Calculated properties

HgZnCl4, nanosheet
functional: revPBE
electron affinity χ: 4.93 eV

monoclinic LuTiO3Cl (space group C2/m, #12), +0.8% equibiaxial strain in (010)
functional: GGA-PBE
longest Lu bond length in the first coordination shell: 2.429 angstrom
strain perpendicular to the (010) plane: -0.547 %

NaLiS2 (space group P63/mmc), -1.6% uniaxial strain along [1-100]
functional: GGA-PBEsol
mean strain normal to the load axis: 0.471 %

monoclinic Fe5O2F8 (space group P2_1, #4)
functional: PBE+U
maximum site-projected spin moment: 4.320 Bohr magnetons